Calculated properties

V5AgC2 (space group Immm) by DFT (r2SCAN) → ρ 6.853 g/cc, ⟨dNN⟩ 2.160 Å, a 3.130 Å, lattice constant b 5.440 Å, unit-cell parameter c 11.01 Å, avg. NN distance at the Ag site (10 neighbors) 2.729 Å
C4H8N2S2 (space group C2/c), P = 6 GPa by HSE06+D3 → calculated lowest direct band-gap energy E_dir 4.967 eV